DFT results

According to DFT-r2SCAN, monoclinic Sr₃AlSn₃ [C2/m, monoclinic] has a volume of 31.9 Å³/atom.

According to DFT-r2SCAN, hexagonal MnAuGa [P6̄m2, hexagonal] has a nearest neighbours (Au–Ga) of 2.52 Å and a nearest neighbours (Mn–Au) of 2.93 Å.

At the r2SCAN+rVV10 level, hexagonal cadmium hydroxychloride [P6₃mc, hexagonal] shows an electrons per atom (filled shells, Cd 4d) of 10, a band centre from the valence band top (filled shells, Cd 4d) of -6.11 eV, an electrons per atom (filled shells, O 2p) of 5.2, a band centre from the valence band top (filled shells, O 2p) of -2.71 eV, an electrons per atom (filled shells, H 1s) of 0.3 and a band centre from the valence band top (filled shells, H 1s) of -5.23 eV.

According to DFT-r2SCAN, ZrTaMn2 [P4/mmm] has a magnetisation of 0.11 T and a spin polarisation at Fermi level of -50 %.

At the DFT-r2SCAN level, orthorhombic TiNbCo [Cmcm, orthorhombic] shows a mean Bader basin volume (Ti) of 11.0 Å³, a mean Bader basin volume (Nb) of 18.3 Å³ and a mean Bader basin volume (Co) of 16.4 Å³.

At the r2SCAN + SOC level, rhombohedral K₂Hf₃OF₁₂ [R3̄m, rhombohedral] shows a valence spin splitting of 0.00 meV, a valence spin splitting coefficient α of 0.00 eV Å, a conduction spin splitting of 0.00 meV and a conduction spin splitting coefficient α of 0.00 eV Å.

According to r2SCAN + SOC, monoclinic Ga₂(HPO₃)₃·4H₂O [P2₁, monoclinic] has a valence spin splitting of 2 meV and a conduction spin splitting of 0.00 meV.

At the r2SCAN + SOC level, triclinic C₁₄H₁₇ClN₂ [P1̄, triclinic] shows a valence spin splitting of 0.00 meV, a valence spin splitting coefficient α of 0.00 eV Å, a conduction spin splitting of 0.00 meV and a conduction spin splitting coefficient α of 0.00 eV Å.